At the HISS level, a Si dangling bond (backed by three C) near the interface of SiO2 on the polar faces of 4H-SiC (0.8 Å into the 4H-SiC from interface 1, the Si face, (0001), of 4H-SiC against SiO2, total charge +1, reaction: Si-H → bare Si + H in a nearby bond) (remark: one path at one site in one model; a route with other bond changes is lower; an end point may not be fully relaxed; the same calculation in HSE06 missed its lab check) shows an energy of the transition state relative to the final state of 0.03 eV.
At the ωB97M-V//r²SCAN+rVV10 level, the reaction O-SiH2(NHtBu)* + NH3 → O-SiH2(NH2)* + tBuNH2 (co-reactant's ligand exchange; following O-H* + SiH2(NHtBu)2 → O-SiH2(NHtBu)* + tBuNH2; the grafted Si is bonded to one O of the surface) on α-cristobalite SiO2(101) with single silanols (one OH per surface Si) at 4.9 per nm² (1.63 nm² cell) (remark: r2SCAN+rVV10 missed its lab check on barriers; a higher saddle may lie on the way; a lower path may exist; the by-product is still bonded) shows a reverse activation barrier measured from the adsorbed final state of 0.29 eV.
According to HISS, defect-free O site near the all-amorphous interface of SiO2 on InGaZnO4 (3.1 Å into the amorphous InGaZnO4 from interface 2, total charge +1, reaction: O-H → H on another O, sought towards the channel's middle) (remark: one path at one site in one model; not checked against measurements) has an energy of the transition state relative to the final state of 0.15 eV.
According to rev-vdW-DF2//r²SCAN+rVV10, the etch step *Ga + *OH + HI(g) → *Ga-I + H2O(g) (HI turning OH into H2O) on GaAs(110), with one OH on each top Ga and one H on each top As (1.35 nm² cell) (remark: not checked against measurements; a higher saddle may lie on the way; the saddle covers only a later part of the step; the saddle covers only part of the step; the surface is metastable, as it has a lower form) has a reverse reaction barrier with the products still adsorbed of 0.54 eV.
According to HSE06 hybrid DFT, an unsaturated bond on a Ga atom bonded to three N atoms, close to the interface of SiO2 on GaN(1-100) (0.7 Å into the GaN from interface 1, total charge 0, reaction: Ga• + H2 → Ga-H + H) (remark: one path at one site in one model; the end was held apart, and is no minimum; a doubtful saddle; no saddle lies above both ends; not checked against measurements) has an energy of the transition state relative to the final state of 0.00 eV.
According to ωB97M-V//r²SCAN+rVV10, the etch step *Ti + *OH + HF(g) + H2O(g) → *Ti-F + H2O(g) + H2O(g) (HF turning OH into H2O, with H2O as the proton's relay) on anatase TiO2(001) with 4.7 terminal OH groups per nm², hydroxylated (1.28 nm² cell) (remark: not checked against measurements; other bonds change too) has a reverse reaction barrier with the products still adsorbed of 0.52 eV and a maximum energy climb along the path through desorption, from any state to a later one of 0.86 eV.
At the r²SCAN+rVV10 level, the etch step (*C)3Si(OH) + H2O(g) + H2O(g) → (*C)2Si(OH)2 + *CH + H2O(g) (H2O breaking the Si-C back bond, with a second H2O as the proton's relay) on (0001)-oriented 4H-SiC whose topmost Si atoms each carry one OH (0.98 nm² cell) (remark: this method missed its lab check on barriers; a higher saddle may lie on the way; on the hexagonally stacked one of this polytype's two terraces; the saddle covers only a later part of the step; the saddle covers only part of the step) shows an E(TS) − E(adsorbed products) of 2.23 eV.
According to rev-vdW-DF2//r²SCAN+rVV10, the reaction Ge2H6(g) → GeH3* + GeH3* (dissociative adsorption; GeH3 goes to the Ge atom and GeH3 to the Si atom) at two neighbouring rebonded atoms at a step's foot (bare Si and bare Ge) on otherwise H-passivated Si(001)-2×1 surface with rebonded SB steps (4.73 nm² cell) (remark: r2SCAN+rVV10 missed its lab check on barriers; other bonds change too; the product isn't quite the equation's) has a ΔE‡_rev of 1.03 eV.